First-principles data

Within r2SCAN with semicore states, a Ga atom (bonded to 4 O at 1.80 to 1.89 Å) in a-InGaZnO4 (low density, 5.24 g/cc) (defect-free, quenched sample 6) (remark: such values missed their lab check; a learned potential made the glass; the sign means little, as η is near 1) is found to have a ⁷¹Ga QCC (C_Q) of 16.1 MHz.